DFT (PBEsol) predicts that ordered NiCuAl0.5In0.5 (P3m1) (1:1 superlattice) has a N(E) within ~0.4 eV of E_F of 0.612 states/eV per atom. DFT (PBEsol) predicts that ordered Mo0.5W0.5GeSi (Amm2) (1:1 superlattice) has a N(E) within ~0.4 eV of E_F of 0.188 states/eV per atom. rSCAN predicts that NiIr (P4/mmm) (1:1 superlattice) has a N(E) within ~0.4 eV of E_F of 1.224 states/eV per atom, an isotropically averaged Drude plasma energy of 7.393 eV, an unscreened plasma energy in the basal plane of 7.618 eV, an intraband plasma frequency ω_p (E ∥ c) of 6.921 eV, a ρ_0λ averaged over transport directions of 4.958 10⁻¹⁶ Ω m² and a basal-plane resistivity scaling figure of merit (ρ_0λ) of 4.743 10⁻¹⁶ Ω m². BLYP gives Ti2MoWC2 (P3m1) (2 + 2 superlattice) a N(E) within ~0.4 eV of E_F of 0.530 states/eV per atom. DFT (r2SCAN) gives ordered ScTa0.5Nb0.5RuFe (P4mm) (1:1 superlattice) a N(E) within ~0.4 eV of E_F of 0.408 states/eV per atom, a spin polarization P close to the Fermi level of 24.63 % and a maximum site-projected spin moment of 1.021 μB. DFT-LDA gives CoPtPdNi (Pmmm) a N(E) within ~0.4 eV of E_F of 1.499 states/eV per atom, a spin polarization P close to the Fermi level of -57.30 % and a maximum site-projected spin moment of 1.919 μB. DFT (PBE) gives Co2NiPdSi3Ge (Pm) (1:1 superlattice) a N(E) within ~0.4 eV of E_F of 0.392 states/eV per atom. DFT (PBEsol) gives TaNbCN (P-6m2) (4 + 4 superlattice) a N(E) within ~0.4 eV of E_F of 0.466 states/eV per atom.